- Mo3Si (Pm-3n), Cl trapped at a vacancy of Mo, Cl next to 6 Mo and 3 Si, including the vacancy's formation, Cl taken from Cl2 gas, removed Mo referred to the pure element: RPBE on rescaled r2SCAN geometries (remark: not checked against measurements) solution energy E_sol excluding zero-point energy 4.14 eV, solution energy E_sol with r²SCAN ZPE 4.17 eV
- isolated Bi adatom on single-layer MoSe2: transition-state theory on HSE06//r2SCAN+rVV10 with r2SCAN+rVV10's prefactor (remark: the same calculation in r2SCAN+rVV10 missed its lab check on barriers; only a scale, as the barrier is under 3 kT) hopping rate per path in the easiest direction at 25 °C 3.6e+11 s⁻¹, hopping rate per path in the easiest direction at 100 °C 3.8e+11 s⁻¹, hopping rate per path in the easiest direction at 250 °C 4.1e+11 s⁻¹, hopping rate per path in the easiest direction at 400 °C 4.2e+11 s⁻¹
- reaction Ir(EtCp)(CO)2* + O* → Ir(EtCp)(CO)* + CO2* on Ir(111) precovered with 7.4 O per nm², 1.61 nm² of surface per periodic cell: rev-vdW-DF2 (remark: this method missed its lab check on clean surfaces' barriers) activation barrier from reactants adsorbed at infinite separation 1.78 eV
- In-Ga-Zn oxide (amorphous, 2:3:1 metal atomic ratio), In atom (neighbours O at 2.08, 2.10, 2.10, 2.20, 2.25 and 2.26 Å; nearest metal Ga at 2.99 Å; 6.74 Å from the defect) at an O vacancy holding one H (charge 0; as H on metal; the missing O was bonded to 1 In, 2 Ga and 1 Zn; nearest metals Ga at 1.8 Å, Ga at 2.2 Å, In at 2.4 Å, Zn at 2.9 Å and Ga at 3.6 Å): r2SCAN (remark: not checked against measurements; a learned potential made the glass; it may ionize in a larger cell; this method's Ga and In couplings were 30 to 70% too small in two measured radicals; the isotropic part lacks core polarization; this form is never the stable one in HSE06) isotropic hyperfine parameter a for In-115 173 MHz, smallest-magnitude principal value of the ¹¹⁵In hyperfine tensor 171 MHz, principal value of A(¹¹⁵In) with the second-largest magnitude 171 MHz, largest-magnitude eigenvalue of the In-115 hyperfine matrix 176 MHz
- near-interface Mo vacancy in the amorphous HfO2/monolayer MoS2 stack, depth 3.1 Å in the MoS2 monolayer from interface 2, 6 S neighbours: TASK (remark: one site in one model; shallow levels aren't counted; the carrier is trapped on other atoms nearby; a broken-symmetry spin state) thermodynamically stable charge state for a Fermi energy at the VBM of single-layer MoS2 4 e, q_stable (EF = E_CBM of monolayer MoS2) -2 e
- 4H-silicon carbide, Be_C defect, 4H polytype, charge -1, spin 1/2, on the quasi-cubic site of C, about Cs symmetry, nucleus: Si with 4 C at 1.86 to 1.90 Å, 4.81 Å from the atom with the most spin, mean of 2 alike: HSE06 net spin within the atom's Voronoi cell 0.005 electrons, s contribution to the site's PAW-sphere spin magnetisation 0.001 electrons, site-projected net spin of p character (PAW sphere) 0.003 electrons, d-orbital spin population in the atom's PAW sphere 0.001 electrons
- polar orthorhombic (Pca21) Hf0.25Zr0.75O2 with Al on 12.5% of the cation sites and compensating vacancies on 3.12% of the O sites, stress-free, one quasi-random Zr21Hf7Al4O62 cell, single domain, axis 1 the long one and 3 along the polarization as counted from fluorite: r2SCAN+rVV10 (remark: not checked against measurements; a more distorted form of the stress-free polar phase is lower) piezoelectric coefficient d31 -5.7 pm/V, piezoelectric coefficient d32 -2.5 pm/V, piezoelectric coefficient d15 -2.9 pm/V, piezoelectric coefficient d24 6.8 pm/V
- indium gallium oxide (amorphous, 1 In per 5 Ga), O atom (bonded to 1 In and 2 Ga; 2.55 Å from the defect) at an O vacancy (charge +2; the missing O was bonded to 3 Ga; nearest metals Ga at 1.9 Å, Ga at 2.2 Å, Ga at 2.8 Å, Ga at 3.0 Å and Ga at 3.3 Å): LAK on r2SCAN geometries (remark: such values missed their lab check; a learned potential made the glass; includes a lasting rearrangement of the glass) C_Q(¹⁷O) 3.30 MHz
- (110) surface of aluminum, initially bare, with 1.1 bromine atoms added per square nanometer, recoil ejection of Br from the surface, outermost Br coordinated to 1 Al of the surface, kicked straight out along the normal, lateral cell area 0.90 nm², 0 K: r2SCAN molecular dynamics (remark: this method missed its lab check on differences between elements' cohesive energies) ejection threshold energy, Br leaving as BrAl 3.24 eV
- the aqueous conversion of [Pb(SO4)(OH)(H2O)]⁻ (distorted trigonal pyramidal, singlet, ligand bound by 1 sulfuryl O) to [Pb(SO4)(OH)(H2O)2]⁻ (seesaw, singlet, ligand bound by 1 sulfuryl O), balanced by liquid water; ligand, in any protonation state: sulfate: ωB97M-V/SMD//B3LYP-D4 with no outer waters (remark: not checked against measurements) standard Gibbs free energy change at 25 °C 13.7 kJ/mol
- interstitial H in the HfO2/Ge(001) interface region, 1.2 Å into the Ge from interface 2, the lower (001) face of Ge against HfO2, bonded to 1 O at charge +1, bonded to 1 O at charge -1: HSE06 (remark: one site in one model; its depth differs with its charge) total spin magnetization in charge state +1 0.00 Bohr magnetons, length of the shortest bond formed by the H atom, with O, charge state +1 0.975 Å, intrinsic atomic orbital (IAO) partial charge of H in charge state +1 0.42 e
- sigma-9 (221)[1-10] symmetric tilt grain boundary in bcc Mo containing La, one impurity atom per 0.89 nm²: PBEsol (remark: the same calculation in r2SCAN missed its lab check) min E_seg vs. substitutional solute in bulk Mo (E_seg < 0: segregation favored) -3.03 eV
- GaN (gallium(III) nitride), Fe_Ga-Sn_Ga associate, charge 0, spin 2, about Cs symmetry, nucleus: Ga with 4 N at 1.91 to 1.98 Å, 3.27 Å from the atom with the most spin, mean of 2 alike: DD-PBE0 on HSE06 geometries ⁶⁹Ga quadrupole coupling constant 18.0 MHz, net spin within the atom's Voronoi cell 0.006 electrons
- C–SiH bond scission in cyclo[CH(SiH)CHCHCHCH]* giving (Cp)* + SiH* on Si/Ti-terminated C54-TiSi2(131) (lattice axes a < b < c): harmonic transition-state theory on RPBE//rev-vdW-DF2 log₁₀ of the forward rate constant kf (s⁻¹) at 200 °C 9.0, log₁₀ of the forward rate constant kf (s⁻¹) at 300 °C 9.5, log₁₀ of the forward rate constant kf (s⁻¹) at 400 °C 9.9, log10 kb (s⁻¹ per site, unit coverages) at 300 °C 1.7
- ligand-exchange pathway from TiF4 + BBr3 to TiBrF3 + BBr2F in the gas phase: r2SCAN-D4//ωB97X-D3(BJ) (remark: not checked against measurements) activation enthalpy ΔH‡ at 298 K for the singlet pathway from isolated reactants 16.6 kJ/mol
- clean β-Ga2O3(010) surface, Cl atom (bonded to 2 Ga of the surface) of reacted SiMe3Cl (split into C3H9Si (on O) and Cl (on Ga)), adsorbed at an areal density of 0.73/nm²: r2SCAN on r2SCAN+rVV10 geometries (remark: the surface is metastable, as it has a lower form; other products may be lower) net Bader charge of the chlorine atom in the ground state -0.56 e, final-state Bader charge of Cl, including the core-hole charge 0.08 e, gain in QTAIM electron population of the adsorbate due to the core hole (exaggerates the charge transfer) 0.32